Simulation summary

According to r2SCAN, Cr<sub>2</sub>Co<sub>4</sub>O<sub>9</sub> in P-3c1, No. 165 has a formation energy per atom of -1.67 eV atom⁻¹.